Relaxed structures from a DFT study of an extra Br atom in amorphous WN

They can include metastable forms, forms that only their symmetry keeps from distorting, and reference structures, such as a clean host or a free molecule. Many lattices were held, and may come from another functional. Learned potentials proposed many of the starting structures, and made any amorphous part.

A cell of the glass with one added Br atom (1 Br, 56 N and 56 W atoms), relaxed in r2SCAN:
113
Lattice="10.7631 -0.1921 -0.2054 -0.1986 11.3074 0.1342 -0.212 0.1463 10.7137" pbc="T T T"
N 4.595 8.03 0.13
W 7.791 11.161 0.103
W 0.308 10.582 0.185
W 2.903 0.078 0.38
W 8.776 8.365 0.455
N 9.827 0.387 0.623
N 6.902 9.224 0.575
N 2.491 6.136 0.731
W 6.319 7.105 0.727
W 2.926 2.808 0.948
W 5.24 4.462 0.913
N 7.636 1.688 0.952
N 8.92 4.135 0.965
W 0.7 6.96 1.196
W 0.536 1.789 1.477
N -0.14 9.001 1.527
W 5.943 0.75 1.625
W 3.428 7.752 1.707
N 3.501 9.866 1.754
N 3.922 1.233 1.861
N 6.752 5.469 1.878
W 7.365 3.429 2.026
N 1.378 3.711 1.999
N 1.266 11.297 2.051
W 10.44 4.457 2.167
N 9.984 6.431 2.416
W 2.913 5.038 2.487
W 7.09 9.788 2.484
W 8.615 0.777 2.601
W 1.619 9.256 2.569
N 10.197 2.286 2.801
W 5.282 6.328 3.148
W 9.719 8.36 3.242
W 4.464 2.588 3.31
W 7.911 6.516 3.279
N 8.915 10.189 3.405
N 4.422 8.021 3.544
W 4.466 10.059 3.544
W 2.51 0.639 3.629
N 7.641 2.263 3.734
N 4.547 4.546 3.688
W 1.591 3.059 3.862
N 0.805 8.192 4.25
W 6.444 0.662 4.426
W 9.308 3.293 4.446
N 2.679 9.72 4.407
N 6.274 9.868 4.39
N 4.406 0.891 4.505
W 0.17 6.118 4.512
W 6.521 3.897 4.643
W 2.716 7.471 4.604
N 6.571 6.032 4.732
N 0.636 11.265 4.754
N 9.076 7.126 4.873
W 7.949 8.917 4.934
W 9.564 11.064 5.134
W 3.192 4.652 5.19
N 10.052 1.733 5.522
N 10.074 4.657 5.742
N 1.861 6.094 5.846
N 1.649 3.412 5.86
W 1.169 9.541 5.86
W 1.289 1.378 6.05
N 7.797 3.38 6.086
N 4.985 4.147 6.11
N 7.729 0.402 6.21
W 4.389 2.237 6.18
N 4.243 7.319 6.17
W 5.679 5.929 6.578
W 9.644 6.427 6.715
Br 4.814 10.419 6.724
N 7.848 8.986 6.874
N 0.029 8.299 7.017
W 1.002 4.89 7.107
W 6.936 1.964 7.218
W 9.449 0.986 7.331
N 2.415 9.497 7.27
N 2.801 1.34 7.384
N 7.669 5.942 7.359
W 8.907 3.879 7.704
W 3.837 8.238 7.699
W 9.733 9.582 7.816
W 6.998 10.491 8.037
N 5.249 2.634 8.132
N 10.305 2.662 8.059
N 4.522 5.459 8.309
W 7.351 7.731 8.336
N 2.13 3.917 8.43
W 4.444 0.744 8.511
N 10.431 5.151 8.535
W 1.531 10.812 8.503
N 2.339 7.218 8.717
N 5.703 8.796 8.709
N 7.906 0.914 8.773
N -0.171 0.219 8.94
W 1.287 2.003 8.858
W 0.334 7.392 8.891
W 6.399 5.366 9.078
N 7.708 3.816 9.309
N 8.302 9.392 9.321
W 4.01 3.808 9.37
N 0.487 9.312 9.444
N 3.199 10.456 9.627
W 3.78 6.532 9.81
N 3.175 1.89 9.901
W 6.342 2.578 10.031
W 1.418 4.99 9.988
W 9.113 5.291 10.11
W 5.079 9.975 10.12
N 7.588 6.626 10.16
N 5.654 0.644 10.287
N 9.9 7.186 10.312
N 0.845 3.088 10.557

A cell of the glass after its guest was taken out (56 N and 56 W atoms), relaxed in r2SCAN:
112
Lattice="10.7631 -0.1921 -0.2054 -0.1986 11.3074 0.1342 -0.212 0.1463 10.7137" pbc="T T T"
N 4.546 8.001 0.023
W 7.78 11.094 0.15
W 0.332 10.575 0.173
W 2.932 0.011 0.391
W 8.773 8.323 0.469
W 6.313 7.118 0.623
N 9.825 0.343 0.661
N 2.519 6.144 0.733
N 6.832 9.24 0.662
N 8.906 4.122 0.945
W 5.195 4.476 0.922
N 7.611 1.657 0.971
W 2.9 2.741 1.026
W 0.702 6.953 1.188
W 0.503 1.745 1.526
N -0.165 9.007 1.528
W 5.938 0.717 1.682
W 3.455 7.746 1.658
N 6.746 5.481 1.828
N 3.495 9.823 1.772
N 3.912 1.161 1.919
W 7.336 3.423 2.017
N 1.356 3.704 2.031
N 1.267 11.267 2.062
W 10.412 4.455 2.179
N 9.976 6.435 2.409
W 2.926 5.024 2.476
W 1.608 9.228 2.54
W 8.58 0.765 2.641
W 7.02 9.773 2.565
N 10.171 2.285 2.829
W 5.292 6.35 3.139
W 4.459 2.556 3.349
W 7.894 6.491 3.278
W 9.694 8.358 3.258
N 4.4 8.028 3.518
N 8.861 10.168 3.464
W 2.504 0.62 3.627
W 4.497 10.096 3.618
N 4.549 4.548 3.683
N 7.639 2.27 3.759
W 1.586 3.058 3.893
N 0.785 8.193 4.261
N 2.628 9.743 4.329
W 6.45 0.658 4.502
W 9.3 3.309 4.483
W 0.143 6.121 4.541
N 4.399 0.774 4.58
W 6.516 3.863 4.65
W 2.705 7.479 4.598
N 6.222 9.868 4.58
N 6.565 5.979 4.733
N 0.602 11.309 4.742
N 9.067 7.125 4.876
W 7.931 8.901 4.989
W 3.175 4.666 5.184
W 9.542 11.073 5.179
N 10.064 1.762 5.547
N 10.071 4.687 5.808
N 1.834 6.079 5.841
W 1.177 9.624 5.815
N 1.672 3.418 5.905
W 1.273 1.395 6.087
N 7.805 3.383 6.131
N 4.949 4.091 6.095
N 4.258 7.177 6.051
N 7.75 0.416 6.214
W 4.39 2.123 6.196
W 5.663 5.854 6.582
W 9.591 6.479 6.744
N 7.933 9.011 6.923
N 0.079 8.346 7.005
N 2.648 9.794 7.069
W 1.016 4.879 7.189
W 6.934 1.961 7.258
W 9.47 1.012 7.358
N 2.834 1.327 7.408
N 7.618 6.097 7.387
W 3.783 8.335 7.418
W 8.992 3.941 7.723
W 9.788 9.585 7.862
N 5.515 9.163 7.961
W 7.082 10.521 8.046
N 5.256 2.699 8.084
N 10.354 2.684 8.077
N 4.501 5.409 8.306
W 7.171 7.872 8.434
N 2.144 3.886 8.505
N 2.43 7.377 8.488
W 1.598 10.819 8.46
W 4.465 0.833 8.647
N 7.92 0.959 8.844
W 0.411 7.388 8.835
N -0.119 0.227 8.937
W 1.303 1.975 8.89
N -0.222 5.337 8.866
W 6.39 5.37 9.071
N 7.656 3.784 9.195
W 4.035 3.762 9.393
N 0.565 9.312 9.439
N 8.308 9.401 9.358
N 3.278 10.469 9.607
W 3.708 6.562 9.675
W 5.188 9.805 9.887
N 3.142 1.873 9.975
W 6.367 2.473 9.988
W 1.453 4.954 10.132
W 9.096 5.295 10.09
N 7.606 6.655 10.108
N 9.932 7.178 10.272
N 5.645 0.48 10.378
N 0.824 2.991 10.603

A cell of the glass after its guest was taken out (56 N and 56 W atoms), relaxed in r2SCAN:
112
Lattice="10.7631 -0.1921 -0.2054 -0.1986 11.3074 0.1342 -0.212 0.1463 10.7137" pbc="T T T"
N 4.536 7.945 0.024
W 7.73 11.066 0.07
W 0.344 10.458 0.169
W 2.94 -0.022 0.389
W 8.736 8.157 0.467
N 9.781 0.197 0.602
W 6.294 7.064 0.625
N 6.815 9.205 0.653
N 2.567 6.218 0.82
N 7.64 1.653 0.918
N 8.905 4.101 0.949
W 5.161 4.377 0.933
W 2.897 2.676 1.04
W 0.715 7.003 1.2
N 10.574 8.786 1.343
W 0.388 1.598 1.508
W 5.949 0.745 1.629
W 3.539 7.746 1.727
N 1.581 4.028 1.762
N 3.481 9.808 1.81
N 3.942 1.111 1.889
N 6.709 5.435 1.852
W 7.349 3.413 2.005
W 10.494 4.497 2.061
N 1.223 11.196 2.087
N 9.96 6.423 2.414
W 8.537 0.77 2.635
W 6.984 9.766 2.555
N 10.248 2.392 2.74
W 2.938 5.159 2.676
W 1.608 9.223 2.657
W 5.325 6.34 3.168
W 4.543 2.565 3.312
W 7.917 6.463 3.304
W 9.727 8.365 3.298
W 2.459 0.861 3.445
N 8.82 10.161 3.442
N 4.484 8.046 3.564
W 4.435 10.097 3.616
N 7.66 2.276 3.731
N 4.617 4.519 3.723
W 1.464 3.207 3.763
N 0.835 7.969 4.219
W 9.351 3.267 4.449
W 6.405 0.669 4.482
N 4.317 0.787 4.544
W 0.238 5.968 4.504
N 2.702 9.505 4.453
W 2.789 7.396 4.604
N 6.211 9.916 4.555
W 6.523 3.861 4.682
N 1.179 0.076 4.819
N 6.584 6.019 4.784
N 9.063 7.143 4.884
W 7.935 8.944 5.021
W 9.684 10.965 5.088
W 3.247 4.65 5.248
N 10.072 1.67 5.539
W 1.018 9.46 5.597
N 1.715 3.498 5.837
N 10.095 4.662 5.794
N 1.921 6.079 5.936
W 1.308 1.615 6.077
N 7.906 3.375 6.085
N 5.036 4.186 6.148
N 7.722 0.396 6.192
W 4.514 2.182 6.176
N 4.341 7.535 6.167
W 5.611 6.029 6.58
W 9.505 6.447 6.738
N 0.007 8.277 7.016
N 7.761 8.952 6.982
N 2.389 9.722 6.986
W 6.952 1.994 7.124
W 0.999 4.888 7.223
W 9.474 0.91 7.317
N 2.832 1.204 7.314
N 7.54 6.105 7.402
W 3.806 8.677 7.513
W 9.023 3.961 7.714
N 5.029 10.258 7.78
W 9.756 9.544 7.866
N 10.318 2.626 8.057
W 7.039 10.522 8.078
N 5.251 2.57 8.168
N 4.437 5.425 8.347
W 4.511 0.667 8.509
N 2.482 7.47 8.467
W 1.548 10.804 8.473
N 2.095 3.865 8.585
W 7.274 7.832 8.578
N 7.96 0.944 8.766
W 0.432 7.316 8.809
W 1.268 1.963 8.897
N -0.125 0.178 8.958
N -0.065 5.242 9.007
W 6.306 5.438 9.068
N 7.653 3.876 9.228
W 3.981 3.733 9.414
N 0.551 9.252 9.424
N 8.335 9.454 9.427
N 3.209 10.407 9.602
W 3.525 6.554 9.709
W 5.146 9.7 9.838
N 3.128 1.836 9.955
W 6.36 2.547 9.991
W 9.149 5.229 10.077
N 7.688 6.597 10.223
N 9.982 7.134 10.248
N 5.653 0.493 10.28
W 1.424 4.86 10.387
N 0.73 2.838 10.66

A cell of the glass after its guest was taken out (56 N and 56 W atoms), relaxed in r2SCAN:
112
Lattice="10.7631 -0.1921 -0.2054 -0.1986 11.3074 0.1342 -0.212 0.1463 10.7137" pbc="T T T"
W 7.952 -0.121 -0.027
W 0.339 10.483 0.185
W 8.737 8.165 0.448
W 2.688 11.259 0.536
N 9.811 0.185 0.644
W 6.312 7.123 0.635
N 2.415 6.207 0.661
N 6.844 9.293 0.734
N 7.799 1.762 0.873
N 8.866 4.227 0.938
W 5.191 4.322 0.939
W 3.093 2.571 1.049
W 0.634 7.008 1.273
N 10.544 8.782 1.364
W 0.418 1.72 1.455
W 6.009 0.98 1.64
W 3.454 7.664 1.615
N 1.516 3.718 1.689
N 3.4 9.702 1.715
N 6.703 5.478 1.845
N 3.982 0.838 2.049
W 7.396 3.474 2.014
W 10.495 4.436 2.044
N 1.191 11.235 2.19
W 2.844 5.065 2.54
N 9.982 6.366 2.528
W 8.598 0.8 2.596
W 6.956 9.883 2.604
W 1.553 9.235 2.715
N 10.236 2.412 2.793
W 5.238 6.339 3.089
W 4.469 2.517 3.35
W 7.876 6.574 3.252
W 9.728 8.4 3.337
N 4.48 8.111 3.413
W 4.379 10.24 3.428
N 8.83 10.2 3.458
W 2.428 0.796 3.565
N 4.61 4.495 3.608
N 7.687 2.293 3.749
W 1.378 3.195 3.861
N 0.817 7.984 4.277
W 0.376 5.859 4.423
W 6.384 0.725 4.52
W 9.373 3.354 4.503
W 2.823 7.457 4.507
N 2.754 9.561 4.485
N 4.323 0.789 4.597
N 6.104 9.971 4.558
W 6.535 3.897 4.662
N 6.524 6.058 4.693
N 8.921 7.261 4.887
N 1.21 0.112 5.018
W 7.876 9.039 5.019
W 3.228 4.66 5.123
W 9.755 11.007 5.083
N 9.999 1.672 5.381
W 1.106 9.442 5.679
N 10.206 4.809 5.845
N 1.98 6.106 5.795
N 1.74 3.553 5.949
N 4.309 7.426 6.042
N 7.931 3.543 6.112
N 4.997 4.188 6.088
N 7.699 0.443 6.21
W 4.544 2.185 6.182
W 1.273 1.678 6.345
W 5.618 5.952 6.552
W 9.334 6.474 6.703
N -0.106 8.303 7.009
N 7.848 9.047 6.986
W 7.006 2.074 7.09
W 9.478 0.942 7.249
N 2.975 1.118 7.202
N 2.433 9.597 7.196
W 1.206 5.063 7.26
N 7.452 6.267 7.391
W 3.604 8.201 7.55
W 9.263 3.932 7.66
N -0.021 2.715 7.845
W 9.727 9.617 7.87
N 5.318 2.62 8.139
N 5.369 9.042 8.095
W 7.004 10.552 8.094
N 4.489 5.47 8.316
N 2.178 6.827 8.346
W 4.418 0.784 8.587
W 7.153 7.968 8.583
W 1.569 10.83 8.558
N 2.136 3.815 8.669
W 0.261 7.343 8.732
N 7.923 1.018 8.761
N -0.117 0.238 8.978
N 0.067 5.184 9.03
N 7.752 3.881 9.086
W 6.363 5.439 9.063
W 1.2 2.055 9.293
W 4.08 3.759 9.372
N 0.547 9.261 9.396
N 8.319 9.515 9.427
N 3.288 10.447 9.601
W 3.585 6.502 9.75
N 3.226 1.829 9.962
W 6.459 2.562 9.969
W 9.189 5.205 10.008
W 5.204 9.848 9.958
N 7.687 6.644 10.182
N 10 7.138 10.233
N 5.659 0.58 10.356
N -0.056 2.925 10.534
W 1.408 4.657 10.458
N 4.345 8.117 10.685

A cell of the glass with one added Br atom (1 Br, 56 N and 56 W atoms), relaxed in r2SCAN:
113
Lattice="10.7631 -0.1921 -0.2054 -0.1986 11.3074 0.1342 -0.212 0.1463 10.7137" pbc="T T T"
W 7.896 -0.048 -0.08
N 4.597 8.019 0.076
W 0.304 10.541 0.201
W 2.871 0.042 0.385
W 8.718 8.039 0.415
N 9.771 0.296 0.615
W 6.324 7.028 0.65
N 6.912 9.262 0.633
N 2.497 6.18 0.716
W 3.005 2.701 0.942
W 5.166 4.397 0.868
N 7.669 1.751 0.951
N 8.824 4.191 1.17
W 0.724 7.009 1.223
W 0.44 1.848 1.315
N 10.574 8.791 1.312
W 5.962 0.802 1.626
N 1.501 3.828 1.642
W 3.509 7.726 1.69
N 3.5 9.818 1.714
N 3.936 1.101 1.884
N 6.66 5.437 1.902
W 7.314 3.429 2.105
W 10.511 4.486 2.118
N 1.166 11.267 2.078
N 10.01 6.429 2.444
W 7.092 9.823 2.505
W 8.638 0.764 2.556
W 2.885 5.087 2.556
W 1.624 9.255 2.642
N 10.29 2.404 2.802
W 5.27 6.333 3.151
W 4.488 2.591 3.279
W 7.906 6.534 3.282
W 9.777 8.374 3.276
W 2.442 0.821 3.416
N 8.945 10.19 3.379
N 4.485 8.058 3.541
W 4.431 10.063 3.515
N 7.668 2.204 3.741
W 1.507 3.145 3.718
N 4.57 4.539 3.668
N 0.855 8.074 4.263
W 9.347 3.284 4.426
N 6.278 9.879 4.387
W 6.42 0.653 4.452
N 4.338 0.888 4.473
W 0.266 6.04 4.479
N 2.759 9.559 4.483
W 6.521 3.891 4.643
W 2.781 7.426 4.615
N 6.588 6.046 4.741
N 9.052 7.146 4.88
W 7.989 8.963 4.994
N 0.978 11.343 4.957
W 9.728 10.992 5.074
W 3.216 4.659 5.19
N 10.102 1.67 5.482
N 10.122 4.663 5.706
N 1.693 3.477 5.794
W 1.163 9.47 5.775
N 1.923 6.088 5.917
N 7.881 3.377 5.975
W 1.393 1.563 6.107
W 4.534 2.263 6.111
N 5.022 4.219 6.088
N 7.779 0.335 6.202
N 4.294 7.386 6.205
W 5.718 5.961 6.608
W 9.633 6.409 6.695
Br 4.861 10.435 6.702
N 7.838 8.863 6.939
N 0 8.289 7.019
N 2.942 1.136 7.124
W 6.933 1.947 7.125
W 0.978 4.883 7.139
W 9.479 0.939 7.279
N 2.354 9.569 7.263
N 7.692 5.946 7.412
W 8.725 3.87 7.669
W 3.851 8.341 7.695
N 10.235 2.737 7.901
W 9.742 9.553 7.856
W 7.043 10.464 8.041
N 5.277 2.63 8.166
N 4.535 5.441 8.329
W 4.427 0.767 8.443
N 10.411 5.18 8.475
W 7.384 7.725 8.545
W 1.496 10.89 8.541
N 1.969 3.86 8.571
N 2.381 7.345 8.627
N 7.921 0.919 8.721
N 5.735 8.878 8.723
N 10.572 0.044 8.77
W 0.38 7.343 8.829
W 6.41 5.354 9.09
W 0.939 2.194 9.269
W 3.957 3.787 9.334
N 7.829 3.826 9.445
N 8.348 9.443 9.432
N 0.496 9.3 9.456
N 3.201 10.496 9.579
N 3.074 1.86 9.828
W 3.71 6.563 9.755
W 6.345 2.648 10.072
W 5.088 10.024 10.148
W 1.274 4.866 10.217
N 5.614 0.716 10.279
W 9.322 5.045 10.273
N 7.748 6.473 10.271
N 10 7.076 10.283
N -0.217 3.336 10.552

A cell of the glass with one added Br atom (1 Br, 56 N and 56 W atoms), relaxed in r2SCAN:
113
Lattice="10.777 0.154 -0.0332 0.161 11.4438 -0.1716 -0.0337 -0.1687 10.7485" pbc="T T T"
N 6.081 2.147 0.068
N 3.07 2.974 0.377
N 8.368 0.825 0.451
N 0.772 1.293 0.49
W 2.17 11.125 0.458
W 0.578 6.027 0.627
N 9.769 7.612 0.649
W 4.644 6.634 0.696
N 5.637 10.142 0.931
W 7.808 10.447 0.943
N 9.332 2.971 1.134
W 7.976 6.979 1.396
N 2.281 9.219 1.383
N 0.969 4.256 1.521
N 9.956 10.309 1.521
W 9.978 0.84 1.583
W 4.333 3.97 1.584
W 7.485 2.129 1.727
N 6.347 3.919 1.9
W 1.749 2.426 2.006
W 0.372 8.459 2.009
N 9.197 5.518 2.143
N 3.597 5.615 2.21
N 6.045 6.667 2.198
N 7.726 8.753 2.229
W 5.662 8.814 2.346
W 2.806 7.499 2.433
N 2.148 0.332 2.457
Br 4.601 1.597 2.738
N 0.911 6.632 2.675
W 10.28 3.841 2.827
W 7.465 5.183 3.142
N 0.065 1.733 3.184
W 1.93 4.814 3.327
W 2.403 10.122 3.318
N 8.217 3.211 3.469
W 6.641 0.219 3.626
N 4.633 10.159 3.603
W 9.444 10.481 3.601
W 4.86 6.286 3.839
N 0.606 9.474 3.817
W 10.198 6.144 4.013
W 8.095 8.076 4.104
W 9.149 1.548 4.345
N 7.674 10.054 4.378
N 6.133 7.856 4.588
N 5.782 4.543 4.673
N 8.213 6.059 4.714
W 4.114 8.495 4.744
W 1.372 2.036 4.795
W 3.872 3.652 4.781
W 6.759 2.686 4.935
N 2.152 11.386 4.93
N 1.137 5.668 5.027
W 4.081 0.053 5.293
W 10.499 8.629 5.319
N 5.826 1.036 5.385
N 3.243 1.98 5.586
W 0.085 4.077 5.893
N 2.53 7.944 5.915
W 7.621 11.362 5.906
N 10.359 1.846 5.962
N 4.649 6.511 5.951
W 2.766 5.736 6.124
W 2.264 9.9 6.298
W 10.195 11.213 6.253
W 8.965 6.253 6.563
W 6.281 7.815 6.658
N 6.722 3.109 6.837
N 9.188 4.258 6.808
W 5.372 4.625 6.775
N 6.816 9.744 6.884
N 6.958 5.892 7.097
N 10.396 7.615 7.08
W 8.684 2.356 7.206
W 2.445 2.978 7.231
W 4.942 10.439 7.25
N 1.4 4.645 7.401
W 8.693 8.959 7.505
N 1.089 10.974 7.461
W 3.807 7.673 7.683
N 7.369 0.943 7.898
N 3.38 9.654 7.936
N 4.264 3.023 7.988
N 4.07 5.604 8.1
W 0.437 9.091 8.121
N 1.649 1.771 8.499
W 0.61 6.113 8.512
N 1.849 7.654 8.519
W 5.986 2.302 8.601
N 4.907 0.544 8.676
N 7.237 7.903 8.665
N 9.742 1.954 9.01
W 5.923 6.254 8.951
N 7.679 3.369 9.087
W 8.524 0.086 9.274
W 0.374 0.335 9.312
W 3.36 1.742 9.463
W 8.871 6.915 9.476
W 3.747 4.294 9.682
N 7.087 10.415 9.712
N 10.192 5.171 9.825
N 4.412 7.63 9.782
N 1.042 9.822 9.942
W 9.233 3.487 10.118
N 2.152 5.617 10.133
W 6.101 8.674 10.108
W 9.963 9.194 10.326
N 7.375 5.801 10.47
W 2.05 7.73 10.524
W 5.512 0.127 10.647
W 6.344 4.037 10.567
N 3.562 0.038 10.73

A cell of the glass after its guest was taken out (56 N and 56 W atoms), relaxed in r2SCAN:
112
Lattice="10.777 0.154 -0.0332 0.161 11.4438 -0.1716 -0.0337 -0.1687 10.7485" pbc="T T T"
N 5.999 2.201 0.117
N 3.161 2.985 0.421
N 8.25 0.824 0.475
N 0.799 1.21 0.558
W 0.688 6.019 0.63
N 9.795 7.599 0.631
W 2.23 11.105 0.555
W 4.473 6.602 0.668
N 5.623 10.114 0.936
W 7.801 10.395 0.927
N 9.286 2.991 1.065
W 7.98 6.926 1.362
N 2.275 9.213 1.453
N 9.935 10.306 1.502
W 9.897 0.855 1.557
N 0.935 4.152 1.578
W 7.304 2.031 1.781
W 4.319 3.856 1.82
N 6.316 3.914 1.91
W 1.964 2.38 2.001
W 0.355 8.428 1.984
N 9.225 5.523 2.127
N 6.029 6.628 2.14
N 7.748 8.701 2.2
N 3.559 5.588 2.273
W 5.683 8.779 2.347
N 2.495 0.496 2.518
W 2.789 7.51 2.539
N 0.9 6.604 2.686
W 10.172 3.832 2.851
N 0.119 1.767 3.091
W 7.476 5.166 3.127
W 1.898 4.781 3.333
W 2.521 10.262 3.358
W 6.582 11.44 3.433
N 8.126 3.145 3.455
N 4.734 10.205 3.57
W 9.463 10.498 3.574
W 4.882 6.266 3.824
N 0.685 9.44 3.753
W 10.194 6.122 4.021
W 8.114 8.044 4.072
W 9.186 1.554 4.309
N 7.7 10.027 4.315
N 6.142 7.84 4.546
W 3.895 3.646 4.723
N 5.797 4.595 4.717
N 8.201 6.038 4.705
W 4.139 8.508 4.729
W 1.37 2.077 4.793
W 6.679 2.705 4.895
N 1.888 -0.005 5.115
N 1.126 5.663 5.051
N 5.771 1.048 5.215
W 3.995 0.09 5.298
W 10.516 8.678 5.257
N 3.255 2.003 5.571
W 7.592 11.383 5.833
N 10.36 1.869 5.94
W 0.093 4.11 5.948
N 4.624 6.574 5.945
N 2.51 7.963 5.87
W 2.755 5.74 6.148
W 10.204 11.229 6.204
W 2.245 9.912 6.283
W 8.936 6.298 6.549
W 6.28 7.822 6.642
N 6.717 3.092 6.817
N 9.171 4.266 6.791
W 5.387 4.642 6.784
N 6.804 9.757 6.838
N 10.341 7.718 7.023
N 6.95 5.92 7.102
W 8.694 2.336 7.172
W 2.416 2.917 7.244
W 4.929 10.437 7.248
N 1.482 4.634 7.492
W 8.679 8.995 7.544
N 1.051 11.002 7.46
W 3.762 7.674 7.684
N 7.371 0.931 7.85
N 3.35 9.658 7.92
N 4.25 3.042 7.975
N 4.071 5.599 8.106
W 0.441 9.134 8.118
W 0.436 6.141 8.289
N 1.79 7.585 8.514
N 1.676 1.737 8.561
W 5.998 2.291 8.587
N 4.912 0.56 8.663
N 7.224 7.931 8.693
N 9.772 1.978 8.991
W 5.904 6.29 8.977
N 7.659 3.344 9.161
W 8.483 0.124 9.301
W 0.347 0.293 9.35
W 3.409 1.737 9.477
W 8.893 6.965 9.484
W 3.843 4.272 9.696
N 7.062 10.397 9.716
N 10.326 5.187 9.775
N 4.351 7.652 9.764
N 1.097 9.832 9.965
W 9.279 3.514 10.076
W 6.042 8.682 10.113
W 9.985 9.218 10.324
N 7.407 5.782 10.43
N 2.574 5.702 10.526
W 2.095 7.739 10.517
W 6.292 4.063 10.572
N 3.561 -0.003 10.686
W 5.516 0.141 10.699

A cell of the glass after its guest was taken out (56 N and 56 W atoms), relaxed in r2SCAN:
112
Lattice="10.777 0.154 -0.0332 0.161 11.4438 -0.1716 -0.0337 -0.1687 10.7485" pbc="T T T"
W 6.283 4.383 -0.066
N 3.746 0.194 0.021
W 5.703 0.461 0.065
N 3.186 2.997 0.404
N 0.745 1.201 0.542
N 5.834 2.442 0.515
W 2.281 11.172 0.492
N 8.03 0.865 0.573
W 0.694 5.991 0.558
W 4.531 6.671 0.648
N 9.864 7.59 0.568
W 7.886 10.326 0.922
N 9.293 3.006 1.077
W 8.012 6.965 1.343
N 2.339 9.214 1.334
N 9.955 10.33 1.44
W 9.799 0.929 1.549
N 0.98 4.192 1.483
N 5.876 10.752 1.574
W 4.506 3.625 1.84
W 7.366 2.409 1.856
W 0.407 8.466 1.933
W 1.886 2.404 1.98
N 9.212 5.553 2.13
N 6.05 6.706 2.07
N 3.657 5.552 2.215
N 7.759 8.727 2.233
W 5.691 8.871 2.333
N 2.433 0.461 2.502
W 2.808 7.496 2.483
N 0.919 6.633 2.64
W 10.249 3.853 2.792
N 0.103 1.728 3.084
N 5.492 2.319 3.137
W 7.405 5.229 3.132
W 2.001 4.781 3.244
W 2.398 10.187 3.248
W 6.564 0.354 3.459
N 8.195 3.373 3.51
W 9.4 10.533 3.497
N 4.479 10.031 3.622
W 4.969 6.114 3.727
N 0.577 9.518 3.729
W 10.228 6.12 3.984
W 8.079 8.098 4.104
W 9.133 1.583 4.277
N 7.588 10.11 4.272
N 6.059 7.847 4.514
W 4.03 3.523 4.605
W 1.441 1.99 4.734
N 8.223 6.069 4.67
W 3.989 8.368 4.666
N 5.833 4.57 4.75
W 6.697 2.62 4.873
N 2.123 11.37 4.921
N 1.176 5.571 4.951
W 4.222 11.417 5.109
W 10.463 8.689 5.224
N 5.832 0.909 5.367
N 3.32 1.916 5.465
N 10.397 1.938 5.874
W 0.081 4.065 5.912
N 4.58 6.534 5.917
N 2.421 7.905 5.888
W 7.677 11.348 5.852
W 2.72 5.717 6.134
W 10.223 11.263 6.171
W 2.251 9.871 6.28
W 8.938 6.288 6.526
W 6.261 7.802 6.548
N 6.693 3.065 6.814
N 9.154 4.257 6.799
W 5.326 4.615 6.763
N 6.778 9.736 6.84
N 10.338 7.705 6.987
W 8.736 2.327 7.122
W 2.463 2.886 7.14
N 6.903 5.925 7.115
W 4.942 10.467 7.281
N 1.489 4.566 7.436
N 1.069 10.984 7.441
W 8.658 8.996 7.485
W 3.746 7.656 7.648
N 7.428 0.954 7.855
N 3.374 9.649 7.918
N 4.265 3.071 7.98
N 4.068 5.617 8.11
W 0.435 9.111 8.091
W 0.452 6.106 8.23
N 1.698 1.748 8.498
N 1.787 7.582 8.479
W 6.046 2.31 8.554
N 4.99 0.584 8.72
N 7.243 7.964 8.729
N 9.746 2.016 8.997
W 5.905 6.362 8.967
W 0.357 0.346 9.307
N 7.563 3.336 9.285
W 8.43 0.171 9.404
W 8.918 6.988 9.426
W 3.411 1.721 9.471
W 3.854 4.279 9.688
N 10.344 5.163 9.71
N 4.344 7.689 9.725
N 7.004 10.408 9.757
N 1.109 9.897 9.921
W 9.224 3.539 10.067
W 6.027 8.701 10.111
W 9.994 9.268 10.267
N 7.503 5.799 10.365
N 2.616 5.721 10.505
W 2.124 7.733 10.458
